Within CCSD(T)//ωB97X-D3(BJ), the gas-phase ligand exchange AlH(CH3)2 + SiCl4 → AlH(CH3)Cl + SiCl3CH3 (remark: not checked against measurements) is found to have a reaction enthalpy ΔH_r (298 K) of -101.2 kJ/mol.

Within transition-state theory on optB88-vdW//r2SCAN+rVV10, the reaction Ru(tmm)(CO)3 → Ru(tmm)(CO)2* + CO* (with further changes of bonds; Ru(tmm)(CO)3 = tricarbonyl(trimethylenemethane)ruthenium) on bare C54-TiSi2(001) (1.57 nm² cell, gas at 10 Pa) (remark: r2SCAN+rVV10 missed its lab check on sticking probabilities; a higher saddle may lie on the way; other bonds change too; the slab has a lower form; with estimated vibrations) is found to have a log10(k/s⁻¹) from the adsorbed state at 250 °C of 9.3.

the SiFCH3 adsorbate on the Si termination of hexagonal MoSi2(10-11) was studied in optB88-vdW//rev-vdW-DF2 (remark: the same calculation in rev-vdW-DF2 missed its lab check), where its reaction energy of formation from gaseous CH4, SiH4, HF and H2 equals -1.86 eV.

Within DFT-r2SCAN, a complex of added chlorine and a trivalent carbon center (back-bonded to three Si) near the interface in SiO2-covered polar-face 4H-SiC (0.9 Å into the 4H-SiC from interface 2, the C face, (000-1), of 4H-SiC against SiO2) (remark: one site in one model; the site was built around H, so may be tight; a lower structure may be missing; not checked against measurements) is found to have a ΔE_rxn of passivation by atom exchange with molecular Cl2 (< 0 if exothermic, mid-gap Fermi level in 4H-SiC) of -1.04 eV and a passivation reaction energy (negative if exothermic) from HCl, releasing 1/2 H2 (Fermi level at mid-gap of 4H-SiC) of -0.08 eV.

an isolated pair of neutral Be and Co atoms (lowest electronic state found, the interaction energy over the bare nuclei's repulsion) was studied in scalar-relativistic r2SCAN (remark: not checked against measurements), where its interatomic screening function at 0.35 Å separation equals 0.140, its interatomic screening function at 0.4 Å separation equals 0.113, its interatomic screening function at 0.45 Å separation equals 0.0932 and its interatomic screening function at 0.5 Å separation equals 0.0770.

Within HISS, an N-Ga2Al dangling bond near the polar Al0.25Ga0.75N/Si3N4 interfaces (0.9 Å into the Al0.25Ga0.75N from interface 2, the N face, (000-1), of Al0.25Ga0.75N against Si3N4, total charge 0, reaction: N• + H2 → N-H + H) (remark: one path at one site in one model; the released atom ends up bonded, not free; an end point may not be fully relaxed; not checked against measurements) is found to have an IS energy referenced to the separated reactants, neutral dangling bond and gas-phase H2 of 0.12 eV and a reaction energy referenced to isolated reactants, with the products fully separated of -0.39 eV.

Within scalar-relativistic Hartree-Fock, a free pair of neutral boron and iridium atoms (lowest electronic state found, classical scattering by the repulsive part of the potential, by centre-of-mass energy) (remark: not checked against measurements) is found to have a σ_m at 100 eV of 2.53 Å², a σ_m at 300 eV of 1.50 Å², a σ_m at 1000 eV of 0.731 Å² and a σ_m at 3000 eV of 0.334 Å².

Nd/Ta co-substituted rutile TiO2 (1 Nd and 1 Ta per 8 f.u., each replacing one Ti) (lowest arrangement found, stress-free, space group P1, the ideal rutile cell's axes a ≤ b, single domain at 0 K and fixed strain) was studied in DFT (LDA) (remark: the same calculation in r2SCAN+rVV10 missed its lab check; functionals give different forms of the rutile cell; the cell is polar, so this may be a frozen ferroelectric's response; undoped rutile TiO2 comes out much too soft), where its large-signal ε_r (E ∥ c, ±1 MV/cm) equals 111, its polarization change ΔP from 0 to 1 MV/cm along the stiffer of the ±c directions equals 8.43 μC/cm2, its electrostatic energy density stored under a c-axis field of 1 MV/cm in the stiffer sense equals 3.96 J/cm³, its P(1 MV/cm) − P(0) along c in the softer sense equals 11.13 μC/cm2 and its energy storage density at 1 MV/cm in the softer direction along the c axis equals 5.54 J/cm³.